DFT results

compound	symmetry	system	functional	result
In2Ga	Fmmm	-	PW91	DOS within ~0.2 eV of E_F 0.379 states/eV per atom; mean Fermi speed 12.32 10⁵ m/s
hexagonal AlZn	P-6m2	silver atom occupying an aluminum lattice site (Ag_Al), substituted fraction x = 1/18	DFT-PBEsol	energy of substitution 0.0 eV
rhombohedral dibarium nitride(11-20) slab	R-3m	slab thickness = 9.8 Å	optB86b-vdW	work function 2.4 eV
SnCd2Te3	I4/mmm	(100) surface, 6.6 Å film	DFT-PBE	average nearest-neighbour interatomic distance 3.009 angstrom; film thickness measured between the outermost atomic centers 4.482 angstrom; minimum interatomic distance 2.939 angstrom